Simulation summary

| Compound | Case | Theory | Remark | Result |
|---|---|---|---|---|
| ionization of aqueous H$_2$SO$_4$ to HSO$_4$⁻ and H⁺ | ligand, in any protonation state: sulfate | ωB97M-V/SMD//B3LYP-D4 with no outer waters and a literature proton hydration energy | this method missed its lab check; the method's mean absolute error on like measurements is 3.0 log units | acid ionization constant (pK_a) at 25 °C -10.9; standard Gibbs free energy of reaction at 25 °C -62.1 kJ/mol |
| aqueous equilibrium [Cu(OH)3(H2O)2]⁻ ⇌ [Cu(OH)4]²⁻ + H2O + H⁺ | - | PBE0-D3(BJ)/SMD//B3LYP-D4 with 12 explicit outer waters | the same calculation in ωB97M-V/SMD missed its lab check; the method's mean absolute error on like measurements is 2.2 log units | acid ionization constant (pK_a) at 25 °C 11.3 |
| solution-phase equilibrium [PtCl(H2O)3]⁺ ⇄ [PtCl(OH)(H2O)2] + H⁺ (solvent: water) | - | ωB97M-V/SMD//B3LYP-D4 with 12 explicit outer waters plus a DLPNO-CCSD(T) correction found without them | the same calculation in ωB97M-V/SMD missed its lab check; the method's mean absolute error on like measurements is 1.9 log units | acid ionization constant (pK_a) at 25 °C 5.7 |
| the aqueous equilibrium CH6N⁺ ⇌ CH5N + H⁺ | ligand, in any protonation state: methylamine | DLPNO-CCSD(T)/CBS//B3LYP-D4 plus ωB97M-V/SMD solvation with no outer waters and a literature proton hydration energy | the same calculation in ωB97M-V/SMD missed its lab check; the method's mean absolute error on like measurements is 3.2 log units | acid ionization constant (pK_a) at 25 °C 9.8 |
| [Ga(NH$_3$)$_3$(H$_2$O)$_3$]³⁺(aq) ⇌ [Ga(NH$_3$)$_3$(OH)(H$_2$O)$_2$]²⁺(aq) + H⁺(aq) | - | ωB97M-V/SMD//B3LYP-D4 with no outer waters and a literature proton hydration energy | this method missed its lab check; the method's mean absolute error on like measurements is 4.1 log units | acid ionization constant (pK_a) at 25 °C -2.1; standard Gibbs free energy of reaction at 25 °C -12.1 kJ/mol |
| aqueous-phase deprotonation reaction [RuF(OH)(H$_2$O)$_4$]²⁺ → [RuF(OH)$_2$(H$_2$O)$_3$]⁺ + H⁺ | - | r²SCAN-D4/SMD//B3LYP-D4 with no outer waters and a literature proton hydration energy | the same calculation in ωB97M-V/SMD missed its lab check; the method's mean absolute error on like measurements is 4.0 log units | acid ionization constant (pK_a) at 25 °C -8.8 |
| protolytic equilibrium [SnCl$_2$(H$_2$O)$_2$] ⇌ H⁺ + [SnCl$_2$(OH)]⁻ + H$_2$O in aqueous medium | - | ωB97M-V/SMD//B3LYP-D4 with 12 explicit outer waters | this method missed its lab check; the method's mean absolute error on like measurements is 1.6 log units | acid ionization constant (pK_a) at 25 °C 0.9; standard Gibbs free energy of reaction at 25 °C 5.1 kJ/mol |
| ionization of [HfF$_3$(OH)(H$_2$O)$_2$] in water to its conjugate base [HfF$_3$(OH)$_2$(H$_2$O)]⁻ and H⁺ | - | ωB97M-V/C-PCM//B3LYP-D4 with no outer waters and a literature proton hydration energy | the same calculation in ωB97M-V/SMD missed its lab check | acid ionization constant (pK_a) at 25 °C 2.7 |
| the aqueous equilibrium [Zn(HSO4)(H2O)5]⁺ ⇌ [Zn(SO4)(H2O)5] + H⁺ | ligand, in any protonation state: sulfate | r²SCAN-D4/SMD//B3LYP-D4 with 12 explicit outer waters | the same calculation in ωB97M-V/SMD missed its lab check; the method's mean absolute error on like measurements is 2.6 log units | acid ionization constant (pK_a) at 25 °C -2.3 |
| GeCl$_3$(OH)(aq) + H$_2$O = GeCl$_3$(OH)$_2$⁻ + H⁺ | - | PBE0-D3(BJ)/SMD//B3LYP-D4 with 12 explicit outer waters | the same calculation in ωB97M-V/SMD missed its lab check; the method's mean absolute error on like measurements is 2.2 log units; a structure keeps a stray imaginary mode | acid ionization constant (pK_a) at 25 °C -1.5 |
| aqueous-phase deprotonation reaction [In(C$_5$H$_7$O$_2$)(H$_2$O)$_4$]²⁺ → [In(C$_5$H$_7$O$_2$)(OH)(H$_2$O)$_3$]⁺ + H⁺ | ligand, in any protonation state: acetylacetonate | ωB97M-V/SMD//B3LYP-D4 with no outer waters and a literature proton hydration energy | this method missed its lab check; the method's mean absolute error on like measurements is 4.1 log units; a structure keeps a stray imaginary mode | acid ionization constant (pK_a) at 25 °C -0.1; standard Gibbs free energy of reaction at 25 °C -0.4 kJ/mol |
| H⁺ release from aqueous [Au(H$_2$O)$_2$]⁺ to form dissolved [Au(OH)(H$_2$O)] | - | LC-ωPBE-D3(BJ)/SMD//B3LYP-D4 with no outer waters and a literature proton hydration energy | the same calculation in ωB97M-V/SMD missed its lab check; the method's mean absolute error on like measurements is 4.1 log units | acid ionization constant (pK_a) at 25 °C 4.1 |